{"formula": "LuSb₂Sc", "sg": "P-3m1, #164", "xc": "r²SCAN+rVV10", "net magnetization [μ_B/atom]": 0.00}
{"formula": "Ac₂Se₃", "sg": "I-42d, #122", "xc": "HSE06", "net magnetization [μ_B/atom]": 0.00}
{"formula": "CFe₂Ga₂Pa", "sg": "P4/mmm, #123", "xc": "r2SCAN", "net magnetization [μ_B/atom]": 0.73}
{"formula": "RbHf2Zr2N5", "sg": "R-3m", "xc": "r²SCAN+rVV10", "net magnetization [μ_B/atom]": 0.00}
{"formula": "MoO₃", "sg": "P31c, #159", "xc": "r²SCAN+U", "net magnetization [μ_B/atom]": 0.00}
{"formula": "BaO₄Sr₃", "sg": "Pm-3m, #221", "xc": "r2SCAN", "net magnetization [μ_B/atom]": 0.00}
{"formula": "NiO₈PbV₂", "sg": "C2/m, #12", "xc": "r²SCAN+U", "net magnetization [μ_B/atom]": 0.00}
{"formula": "Er₆I₁₀Ni", "sg": "P-1, #2", "xc": "r²SCAN+rVV10", "remark": "4f moments left out", "net magnetization [μ_B/atom]": 0.00}
{"formula": "GaTi2VO8", "sg": "Cmce", "xc": "r²SCAN+rVV10", "net magnetization [μ_B/atom]": 0.00}
{"formula": "NbS₃Zr", "sg": "P2₁/m, #11", "xc": "r2SCAN", "net magnetization [μ_B/atom]": 0.00}
{"formula": "GaN₃Sr₃", "sg": "P6₃/m, #176", "xc": "r2SCAN", "net magnetization [μ_B/atom]": 0.00}
{"formula": "CsSc2Hf5N8", "sg": "R-3m", "xc": "r2SCAN", "net magnetization [μ_B/atom]": 0.00}